Simulation summary

tetragonal Zn4LaLiGe4 (P4mm, No. 99), [110] axis strained by +3%, remaining dimensions unchanged
functional: DFT (PBEsol)
mean distance to the nearest neighbour: 2.619 Å
shortest distance from Ge to its first shell of neighbours: 2.403 Å
longest distance from Ge to its first shell of neighbours: 2.625 Å

monoclinic W3VCN3 (Cm, No. 8), lattice fixed to that of TaW3CN3
functional: DFT (PBEsol)
mean distance to the nearest neighbour: 1.969 Å
mean distance from the V site to its 4 nearest neighbours: 1.962 Å

cubic SnBaO3 (Pm-3m, No. 221), lattice fixed to that of BaPbO3
functional: DFT (PBEsol)
mean distance to the nearest neighbour: 2.320 Å
mean distance from the Sn site to its 6 nearest neighbours: 2.142 Å

orthorhombic WTa2Ge6 (C222, No. 21), [100] axis strained by -4.5%, remaining dimensions unchanged
functional: DFT (PBE)
mean distance to the nearest neighbour: 2.637 Å
shortest distance from W to its first shell of neighbours: 2.635 Å
longest distance from W to its first shell of neighbours: 2.911 Å

triclinic TiMgS3 (P1, No. 1), sheared by +2.25% between the [100] and [010] axes
functional: DFT (r2SCAN)
mean distance to the nearest neighbour: 2.370 Å
shortest distance from Mg to its first shell of neighbours: 2.450 Å
longest distance from Mg to its first shell of neighbours: 2.691 Å

monoclinic TiZnTl2S4 (C2/m, No. 12), sheared by +3% between the [100] and [010] axes
functional: DFT (PBE)
mean distance to the nearest neighbour: 2.578 Å
shortest distance from Zn to its first shell of neighbours: 2.431 Å
longest distance from Zn to its first shell of neighbours: 2.467 Å

tetragonal perovskite TiBaO3, +1.5% biaxial (001) strain at constant perpendicular cell length
functional: DFT (PBE)
mean distance to the nearest neighbour: 2.106 Å
shortest distance from Ti to its first shell of neighbours: 1.807 Å
longest distance from Ti to its first shell of neighbours: 2.038 Å

HfSiO4 (F-43m), on the lattice of GeSiO4
functional: DFT (PBEsol)
mean distance to the nearest neighbour: 1.571 Å
mean distance from the Hf site to its 4 nearest neighbours: 1.805 Å

rhombohedral AlZnGaO4 (R3m, No. 160), lattice fixed to that of ScZnAlO4
functional: DFT (PBEsol)
mean distance to the nearest neighbour: 1.991 Å
mean distance from the Ga site to its 3 nearest neighbours: 1.877 Å

TaNb2C3 (Immm), +2% biaxial strain in the (001) plane, other dimensions held
functional: DFT-LDA
mean distance to the nearest neighbour: 2.230 Å
shortest distance from Ta to its first shell of neighbours: 2.219 Å
longest distance from Ta to its first shell of neighbours: 2.255 Å

TaS2, nanosheet, biaxially strained in plane by -1%
functional: DFT (PBE)
mean distance to the nearest neighbour: 2.474 Å
height between the outermost atoms: 3.093 Å
shortest distance from Ta to its first shell of neighbours: 2.474 Å
longest distance from Ta to its first shell of neighbours: 2.474 Å

monoclinic Nb3Zr5 (Pm, No. 6), lattice fixed to that of Ti5Nb3
functional: DFT-LDA
mean distance to the nearest neighbour: 2.632 Å
mean distance from the Zr site to its 12 nearest neighbours: 2.889 Å

tetragonal BaCsClBr2 (P4/mmm, No. 123), lattice fixed to that of CsPbClBr2
functional: DFT (PBE)
mean distance to the nearest neighbour: 3.173 Å
mean distance from the Ba site to its 6 nearest neighbours: 2.957 Å

RbO3 (I4/mcm), on the lattice of KO3
functional: DFT (PBE)
mean distance to the nearest neighbour: 1.755 Å
mean distance from the Rb site to its 8 nearest neighbours: 2.912 Å

YRu3SnSi (P-6m2), +3.6% biaxial strain in the (0001) plane, other dimensions held
functional: DFT (PBE)
mean distance to the nearest neighbour: 2.679 Å
shortest distance from Ru to its first shell of neighbours: 2.505 Å
longest distance from Ru to its first shell of neighbours: 3.150 Å

orthorhombic MgBaB8 (Pmn21, No. 31), lattice fixed to that of CaMgB8
functional: DFT (PBE)
mean distance to the nearest neighbour: 1.870 Å
mean distance from the Ba site to its 15 nearest neighbours: 2.805 Å